First-principles data

Ag₂Li, film with its surfaces parallel to the (001) planes, about 14 Å thick ({0001} on the underlying hexagonal axes), with Cu for the outermost Ag / PBE+D3(BJ) / work function: 3.74 eV
MnP-type PdSi (100) surface, 5.5 Å film / PBEsol / work function: 4.98 eV